Simulation summary

Within ωB97M-V//ωB97X-D3(BJ), gaseous BH3(OMe2) (name: (dimethyl ether)trihydridoboron) is found to have a H 1s character of the orbital vacated on vertical ionization of 48 %, a B 2p character of the orbital vacated on vertical ionization of 29 %, an O 2p character of the orbital vacated on vertical ionization of 18 %, a proportion of the orbital losing an electron on vertical ionization that is not described by the free atoms' occupied shells of 5 % and an rms radius of the hole orbital for vertical ionization of 1.5 Å.
gaseous BH2F (name: fluoroborane) was studied in ωB97M-V//ωB97X-D3(BJ), where its H 1s character of the orbital vacated on vertical ionization equals 48 %, its F 2p character of the orbital vacated on vertical ionization equals 27 %, its B 2p character of the orbital vacated on vertical ionization equals 20 %, its proportion of the orbital losing an electron on vertical ionization that is not described by the free atoms' occupied shells equals 5 % and its rms radius of the hole orbital for vertical ionization equals 1.4 Å.
Within ωB97M-V//ωB97X-D3(BJ), gaseous PbH4 (name: lead tetrahydride) is found to have a H 1s character of the orbital vacated on vertical ionization of 59 %, a Pb 6p character of the orbital vacated on vertical ionization of 37 % and an rms radius of the hole orbital for vertical ionization of 1.7 Å.
Within ωB97M-V//ωB97X-D3(BJ), gaseous InH3(C2H4) (name: (ethylene)trihydridoindium) is found to have a H 1s character of the orbital vacated on vertical ionization of 67 %, an In 5p character of the orbital vacated on vertical ionization of 28 % and an rms radius of the hole orbital for vertical ionization of 1.8 Å.
Within ωB97M-V//ωB97X-D3(BJ), gaseous GaH3(OH2) (name: aquatrihydridogallium) is found to have a H 1s character of the orbital vacated on vertical ionization of 66 %, a Ga 4p character of the orbital vacated on vertical ionization of 26 % and an rms radius of the hole orbital for vertical ionization of 1.7 Å.
Within ωB97M-V//ωB97X-D3(BJ), gaseous ReH2 (name: rhenium dihydride) (remark: a ground state's spin is unsure) is found to have a H 1s character of the orbital vacated on vertical ionization of 62 %, a Re 5d character of the orbital vacated on vertical ionization of 32 %, a proportion of the orbital losing an electron on vertical ionization that is not described by the free atoms' occupied shells of 5 % and an rms radius of the hole orbital for vertical ionization of 1.8 Å.
Within ωB97M-V//ωB97X-D3(BJ), gaseous InH3(NMe3) (name: trihydrido(trimethylamine)indium) is found to have a H 1s character of the orbital vacated on vertical ionization of 67 %, an In 5p character of the orbital vacated on vertical ionization of 28 % and an rms radius of the hole orbital for vertical ionization of 1.8 Å.
Within ωB97M-V//ωB97X-D3(BJ), gaseous HfH3Cl (name: chlorotrihydridohafnium) is found to have a H 1s character of the orbital vacated on vertical ionization of 66 %, a Hf 5d character of the orbital vacated on vertical ionization of 25 %, a proportion of the orbital losing an electron on vertical ionization that is not described by the free atoms' occupied shells of 5 % and an rms radius of the hole orbital for vertical ionization of 1.8 Å.
Within ωB97M-V//ωB97X-D3(BJ), gaseous WH2F4 (name: tetrafluorodihydridotungsten) is found to have a H 1s character of the orbital vacated on vertical ionization of 36 %, a F 2p character of the orbital vacated on vertical ionization of 32 %, a W 5d character of the orbital vacated on vertical ionization of 29 % and an rms radius of the hole orbital for vertical ionization of 1.6 Å.
gaseous YH3 (name: yttrium trihydride) was studied in ωB97M-V//ωB97X-D3(BJ), where its H 1s character of the orbital vacated on vertical ionization equals 77 %, its Y 4d character of the orbital vacated on vertical ionization equals 16 %, its proportion of the orbital losing an electron on vertical ionization that is not described by the free atoms' occupied shells equals 6 % and its rms radius of the hole orbital for vertical ionization equals 1.9 Å.
Within ωB97M-V//ωB97X-D3(BJ), gaseous SrH2 (name: strontium dihydride) is found to have a H 1s character of the orbital vacated on vertical ionization of 91 %, a proportion of the orbital losing an electron on vertical ionization that is not described by the free atoms' occupied shells of 7 % and an rms radius of the hole orbital for vertical ionization of 2.2 Å.